{"formula": "CsAg2Br3", "sg": "Immm", "case": "on the lattice of CsAg2Cl3", "xc": "SevenNet-0+D3(BJ) (machine-learned potential)", "remark": "without LO-TO splitting", "highest-frequency Γ mode without LO–TO splitting [1/cm]": 186}
{"formula": "Ba2LaTaO6", "sg": "R-3", "case": "-3% biaxial strain in the (0001) plane, other dimensions held", "xc": "vdW-DF2", "theoretical band gap [eV]": 3.84}
{"formula": "CdSnS2", "sg": "P4/mmm", "xc": "DFT-LDA", "theoretical band gap [eV]": 0.00}
{"formula": "Ag7In", "sg": "Fm-3m", "xc": "r2SCAN meta-GGA", "cell volume per atom [Å3/atom]": 17.8}
{"formula": "SrCa4O5", "sg": "C2/m", "case": "-0.8% biaxial strain in the (001) plane", "xc": "GGA-PBEsol", "remark": "without LO-TO splitting", "highest-frequency Γ mode without LO–TO splitting [1/cm]": 468}
{"formula": "ScIn2N3", "sg": "P-3m1", "case": "-0.5% biaxial strain in the (0001) plane", "xc": "GGA-PBEsol", "strain energy [meV atom⁻¹]": 0.889, "mean in-plane stress (negative in compression) [GPa]": -2.144}
{"formula": "Ir5Rh", "sg": "P4/mmm", "xc": "r2SCAN meta-GGA", "ρλ along the c-axis [10⁻¹⁶ Ω m²]": 4.638}
{"formula": "InGa4P2As3", "sg": "R3m", "xc": "r2SCAN meta-GGA", "theoretical band gap [eV]": 1.03}
{"formula": "CuHg2AlSe4", "sg": "I-4", "xc": "r2SCAN+rVV10", "remark": "doubtful: the gap is so narrow that the bands may be crossed or inverted", "theoretical Eg (direct) [eV]": 0.112}
{"formula": "hcp Cd", "xc": "AM05+SOC", "remark": "doubtful: the k-mesh, or the interpolation on it, may be too coarse", "DOS near EF (about ±0.2 eV) [states/eV per atom]": 0.223, "avg. Fermi velocity vF [10⁵ m/s]": 14.30}
{"formula": "Sn4SeTe3", "sg": "Pmmm", "xc": "GGA-PBEsol", "E_f [eV atom⁻¹]": -0.32}
{"formula": "Mo3Rh2Cu3", "sg": "Amm2", "xc": "DFT-LDA", "DOS near EF (about ±0.2 eV) [states/eV per atom]": 1.074}
{"formula": "Fr2KH3", "sg": "I4/mmm", "xc": "PET-MAD-S 1.6 (machine-learned potential)", "elastic tensor component C44 [GPa]": 6.92, "Poisson's ratio (Voigt–Reuss–Hill average)": 0.269, "longitudinal wave velocity of the polycrystalline aggregate [km/s]": 2.260, "S-wave velocity of the polycrystalline material [km/s]": 1.270, "θD from elastic constants [K]": 134.7}
{"formula": "Pt2SiGe", "sg": "Pmc21", "xc": "r2SCAN meta-GGA", "cell volume per atom [Å3/atom]": 15.8}
{"formula": "RbLuRuH6", "sg": "F-43m", "xc": "PBEsol+SOC", "harmonic mean of the directional hole effective masses [m0]": 3.547}
{"formula": "CrMn2Ga", "sg": "Fm-3m", "case": "-1.2% biaxial strain in the (001) plane", "xc": "DFT-LDA", "DOS near EF (about ±0.2 eV) [states/eV per atom]": 1.181, "avg. Fermi velocity vF [10⁵ m/s]": 2.329, "spin polarisation near the Fermi level [%]": -40.92, "largest local magnetic moment (spin contribution) [μ_B]": 3.130}
{"formula": "Al2TaNbO8", "sg": "Immm", "xc": "GGA-PBEsol", "bulk modulus [GPa]": 223}
{"formula": "ZrZnGa2", "sg": "P4/mmm", "case": "at 1.5 GPa", "xc": "GGA-PBEsol", "remark": "without LO-TO splitting", "highest-frequency Γ mode without LO–TO splitting [1/cm]": 249}
{"formula": "SrCoO6Br", "sg": "P312", "xc": "GGA-PBEsol", "remark": "doubtful", "static εr": 13.2}
{"formula": "HfPtSn2S8", "sg": "C2/m", "xc": "GGA-PBEsol", "θD from elastic constants [K]": 260.4}
{"formula": "Ga4AlPAs4", "sg": "R3m", "case": "-1.5% biaxial strain in the (0001) plane", "xc": "HSE06 hybrid DFT", "lowest zone-centre optic mode frequency (negative when imaginary) [1/cm]": 48.39}
{"formula": "Ga3AlN2Sb2", "sg": "R3m", "xc": "r2SCAN meta-GGA", "E_f [eV atom⁻¹]": 0.09}
{"formula": "LaIrBiO6", "sg": "P312", "xc": "r2SCAN+rVV10", "DOS near EF (about ±0.2 eV) [states/eV per atom]": 0.356, "spin polarisation near the Fermi level [%]": -96.33, "largest local magnetic moment (spin contribution) [μ_B]": 0.557}
{"formula": "K3Ta2BiO9", "sg": "P-3m1", "xc": "r2SCAN meta-GGA", "electron effective mass m* [m0]": 0.45}